Calculated properties

Compound & Space group & Functional & Remark & Result \\
\hline
AsBr5CsRb & Imm2 & SCAN+rVV10 & - & harmonic mean of the directional hole effective masses 1.784 m₀; energy of mixing ΔE_mix (reference states: Cs2AsBr5 and Rb2AsBr5, both in space group I4mm) 2.871 meV atom⁻¹ \\
strontium copper bismuth sulfide (SrCuBiS3) & Cmcm & PBEsol & doubtful & harmonic mean of the directional hole effective masses 1.511 m₀ \\
As4BeMgSi2 & I-4 & PBEsol & - & harmonic mean of the directional hole effective masses 0.252 m₀; polycrystalline shear modulus in the Voigt-Reuss-Hill approximation 38.40 GPa; Young's modulus (Voigt–Reuss–Hill average) 97.64 GPa; elastic tensor component C11 106.9 GPa; elastic tensor component C12 51.15 GPa \\
ordered ZnCl1.5Br0.5 & Pmm2 & MGGAC & doubtful & harmonic mean of the directional hole effective masses 1.480 m₀ \\
magnesium cadmium zinc sulfide (Mg4CdZnS6) & P2/m & PBEsol & - & harmonic mean of the directional hole effective masses 0.743 m₀; polycrystalline shear modulus in the Voigt-Reuss-Hill approximation 47.56 GPa; Young's modulus (Voigt–Reuss–Hill average) 119.5 GPa; isotropic Poisson ratio (VRH) 0.256; isotropic aggregate VP 6.279 km/s \\
BaCu2GeSe4 & I222 & r2SCAN+rVV10 & doubtful: the gap is so narrow that the bands may be inverted & harmonic mean of the directional hole effective masses 0.454 m₀ \\
K2Rb2SSe & Pmn21 & r2SCAN & - & harmonic mean of the directional hole effective masses 1.760 m₀; ω_max(Γ) of the simulation cell 188.4 cm-1; energy of mixing ΔE_mix (reference states: RbKS and RbKSe, both in space group Pnma) 3.070 meV atom⁻¹ \\
Ga2MgSe3Te & P1 & SCAN+rVV10 & - & harmonic mean of the directional hole effective masses 0.398 m₀ \\
beryllium zinc mercury selenide (Be2ZnHgSe4) & I-4 & PBEsol & - & harmonic mean of the directional hole effective masses 0.284 m₀; polycrystalline shear modulus in the Voigt-Reuss-Hill approximation 33.27 GPa; Young's modulus (Voigt–Reuss–Hill average) 85.77 GPa; elastic tensor component C11 100.7 GPa; elastic tensor component C12 54.61 GPa \\
potassium copper telluride (KCuTe) & Cmcm & AM05 & doubtful & harmonic mean of the directional hole effective masses 0.833 m₀ \\
cesium yttrium telluride (CsYTe2) & R3m & r2SCAN & - & harmonic mean of the directional hole effective masses 0.441 m₀ \\
AuGaO8Se2 & C2/m & r2SCAN & doubtful & harmonic mean of the directional hole effective masses 4.573 m₀ \\
lead bismuth indium sulfide (Pb2BiInS5) & Cmc21 & GAM & doubtful: it relaxed to a cell whose proportions differ from the given one's by over 8% & harmonic mean of the directional hole effective masses 1.219 m₀ \\
magnesium cadmium zinc telluride (Mg2Cd2ZnTe5) & I-4m2 & r2SCAN & - & harmonic mean of the directional hole effective masses 0.344 m₀ \\
Ag2Cs2SeTe & P4mm & r2SCAN & - & harmonic mean of the directional hole effective masses 0.643 m₀ \\
beryllium magnesium cadmium selenide (Be3Mg2CdSe6) & C2 & r2SCAN & - & harmonic mean of the directional hole effective masses 0.451 m₀; ω_max(Γ) of the simulation cell 500.2 cm-1; energy of mixing ΔE_mix (reference states: BeMgSe2 and BeCdSe2, both in space group P-4m2) -0.526 meV atom⁻¹ \\
SrKTlO2 & C2/m & rVV10 & doubtful & harmonic mean of the directional hole effective masses 1.674 m₀ \\
barium palladium platinum hydride (Ba2PdPtH8) & C2/m & PBEsol & - & harmonic mean of the directional hole effective masses 0.544 m₀; polycrystalline shear modulus in the Voigt-Reuss-Hill approximation 13.86 GPa; Young's modulus (Voigt–Reuss–Hill average) 36.85 GPa; isotropic Poisson ratio (VRH) 0.330; isotropic aggregate VP 3.028 km/s \\
AsKLi6O6 & R-3m & r2SCAN+rVV10 & - & harmonic mean of the directional hole effective masses 1.729 m₀ \\
Cu2ZnBr4 & P-42m & PBEsol & - & harmonic mean of the directional hole effective masses 0.885 m₀; polycrystalline shear modulus in the Voigt-Reuss-Hill approximation 11.94 GPa; Young's modulus (Voigt–Reuss–Hill average) 31.38 GPa; elastic tensor component C11 37.02 GPa; elastic tensor component C12 21.52 GPa \\
zinc indium fluoride (ZnInF5) & C2/c & r2SCAN & doubtful & harmonic mean of the directional hole effective masses 1.989 m₀ \\
magnesium zinc cadmium sulfide (Mg2ZnCdS4) & I-4 & LDA+U & - & harmonic mean of the directional hole effective masses 0.500 m₀; polycrystalline shear modulus in the Voigt-Reuss-Hill approximation 21.70 GPa; Young's modulus (Voigt–Reuss–Hill average) 58.84 GPa; ω_max(Γ) of the simulation cell 368.9 cm-1; energy of mixing ΔE_mix (reference states: MgZnS2 and MgCdS2, both in space group I-42d) 2.593 meV atom⁻¹; isotropic Poisson ratio (VRH) 0.356 \\
ordered AlP0.625Sb0.375 & Pm & r2SCAN & - & harmonic mean of the directional hole effective masses 0.326 m₀ \\
BiORbTe & R3m & r2SCAN & doubtful & harmonic mean of the directional hole effective masses 0.281 m₀ \\
HgZn3S3Se & P3m1 & HLE16 & - & harmonic mean of the directional hole effective masses 0.653 m₀ \\
barium lutetium oxide (Ba2Lu2O5) & P4/mmm & r2SCAN+D4 & - & harmonic mean of the directional hole effective masses 1.610 m₀ \\
AuCl2CuS4 & C2 & LDA & doubtful & harmonic mean of the directional hole effective masses 1.112 m₀ \\
HgAsP & R3m & r2SCAN & - & harmonic mean of the directional hole effective masses 0.389 m₀; polycrystalline shear modulus in the Voigt-Reuss-Hill approximation 13.18 GPa; Young's modulus (Voigt–Reuss–Hill average) 33.53 GPa; isotropic Poisson ratio (VRH) 0.272 \\
As3In5OS2 & Pmm2 & r2SCAN+D4 & - & harmonic mean of the directional hole effective masses 0.270 m₀ \\
GaTaO4 & Cmmm & WC & - & harmonic mean of the directional hole effective masses 1.818 m₀ \\
GeO6TeZn & P312 & HSE06 & doubtful & harmonic mean of the directional hole effective masses 3.320 m₀ \\
calcium strontium hafnium oxide (Ca2SrHf2O7) & I4/mmm & rev-vdW-DF2 & - & harmonic mean of the directional hole effective masses 1.348 m₀ \\